First-principles data

r2SCAN meta-GGA gives the Pb_Ag defect in Ag2GaAl4 [R-3m, #166] (1 in 8) a DOS within ~0.4 eV of E_F of 0.304 states/eV per atom.
HSE06 hybrid DFT gives the neutral V_Ti defect in TiW6 [R-3m, #166] (28-atom cell) a DOS within ~0.4 eV of E_F of 0.446 states/eV per atom.
HSE06 hybrid DFT gives the Lu_La defect in LiLaSn2 [Cmcm, #63] (25% Lu) (remark: doubtful: the cells may differ in a second way, such as a distortion that only some of them made, so their differences needn't come from the stated change) a DOS within ~0.4 eV of E_F of 0.214 states/eV per atom.
v2-sregTM predicts that EuIrAl4Si2 [P4/mmm, #123] has a DOS within ~0.4 eV of E_F of 0.584 states/eV per atom, a spin polarisation of the electronic states near the Fermi level of 58.26 % and a maximum local spin moment of 6.446 Bohr magnetons.
HISS predicts that the neutral Sc_i defect in Sc2TiGa9 [P4/mmm, #123] (24-atom cell) has a DOS within ~0.4 eV of E_F of 0.308 states/eV per atom.
DFT (PBEsol) predicts that HfAgGe2 [P4/nmm, #129] has a DOS within ~0.4 eV of E_F of 0.372 states/eV per atom.
HSE06 hybrid DFT gives vanadium replacing Ta (next to 6 Nb, 6 Ta and 2 W) in Ta5Nb5W2 [C2/m, #12] (1 in 15) a DOS within ~0.4 eV of E_F of 0.943 states/eV per atom.
DFT-LDA predicts that the neutral V_Zn defect in ZrMoZn4 [F-43m, #216] (24-atom cell) has a DOS within ~0.4 eV of E_F of 0.705 states/eV per atom.